First-principles data

Within GAM, the (10-10) face of ordered Sc0.5Ga0.5N (R-3m) (4.5 Å thick film) is found to have an electron work function of 3.1 eV. Within r²SCAN+rVV10+SOC, the (001) face of Zr2Ti2N3 (C2/m) (10.2 Å thick film) is found to have an electron work function of 3.7 eV. The (100) surface of Sn2MnTe4 (C2/m) (6.8 Å film) was studied in HSE12 (remark: doubtful: this k-mesh is coarse for a metal), where its electron work function equals 4.4 eV. Within PBEsol, the (100) face of MgPt2Al (I4/mmm) (8.2 Å thick film) is found to have an electron work function of 4.5 eV. The (100) surface of RhAl8 (I4/mmm) (4.2 Å film) was studied in PBEsol, where its electron work function equals 4.3 eV. Within HSE12, a (001)-oriented slab of Pd4Au5 (~12 Å thick ({100} of the parent cubic lattice), outermost Au replaced by Zn) (remark: doubtful) is found to have an electron work function of 4.6 eV. The (100) face of InPd4Sb3 (Imm2) (8.1 Å thick film) was studied in r²SCAN, where its electron work function equals 4.6 eV. Within PBEsol, the (001) surface of La4Zn2O (I4/mmm) (7.3 Å film) is found to have an electron work function of 2.4 eV. Within PBEsol, the (110) face of TaSi2C3 (Cmc2_1) (14.7 Å thick film) is found to have an electron work function of 3.4 eV. A sheet of InGeTe (R-3m) (2 layers) was studied in rVV10, where its electron work function equals 5.0 eV. The (110) face of AuCu4 (I4/mmm) (7.7 Å thick film) was studied in r²SCAN+D4, where its electron work function equals 4.8 eV. Within LDA, the (10-10) surface of Ti6Pb2O (P-3m1) (15.4 Å film) is found to have an electron work function of 4.2 eV.